DFT results

Calculations on the (100) surface of Nb6NiCu [I4/mmm] (4.6 Å film) with r²SCAN+rVV10 (remark: doubtful) yield a density of states within about 0.2 eV of the Fermi level of 0.983 states/eV per atom.
With r2SCAN, we obtain for W6PtNi [P4/mmm] a density of states within about 0.4 eV of the Fermi level of 0.765 states/eV per atom.
Calculations on a nitrogen substitutional on oxygen (4-fold site) in FeCu3O6 [Cmmm] (1 in 18) with BEEF-vdW (remark: not the ground state; doubtful: it includes the strain energy of another functional's geometry) yield a substitution energy of 3.26 eV.
Calculations on a neutral Pd vacancy in pyrite-type PdN2 [Pa-3] (48-atom cell, Pd-rich) with LDA (remark: doubtful: it includes the strain energy of another functional's geometry) yield a defect formation energy of 0.26 eV.
Calculations on the (11-20) face of CrWCN [P3m1] (4.2 Å film) with HSE06 yield a net moment of 0.53 μB/atom.
Calculations on a gold substitutional on aluminum (site 5 of 5) in TiAl3 (titanium trialuminide) [I4/mmm] (4.17% Au) with optB88-vdW yield a density of states within about 0.4 eV of the Fermi level of 0.444 states/eV per atom.
With SevenNet-l3i5+D3(BJ) (machine-learned potential), we obtain for the (110) face of monoclinic samarium orthoniobate (9.7 Å film) a surface energy of 1.28 J/m2.
Calculations on CdZn2STeSe [I212121] with r²SCAN+SOC (remark: doubtful: it includes the strain energy of another functional's geometry) yield an energy of mixing from CdZn2STe2 and CdZn2SSe2 in the C222 structure of 11.02 meV/atom.
With PBEsol, we obtain for a neutral hafnium-site vacancy (next to 4 S and 2 Se) in a sheet of ordered HfS1.6Se0.4 (30-atom cell) (remark: doubtful: the moment doesn't fit the electron count, so bands are partly filled on this k-mesh) a net spin moment of the cell of 0.667 μB and a largest spin moment on one atom of 0.217 μB.
Calculations on a neutral scandium-on-cobalt antisite defect in Sc2CoSnO6 [R3] (40-atom cell, from the pure elements) with LDA (remark: doubtful: it includes the strain energy of another functional's geometry) yield a defect formation energy of -7.42 eV.
With PBEsol, we obtain for the (001) face of Ir8Pd [I4/mmm] (5.7 Å film) a work function of 5.49 eV.
With SevenNet-l3i5 (machine-learned potential), we obtain for the (100) face of NaAgF2 [C2/m] (5.4 Å film) a surface energy of 0.19 J/m2.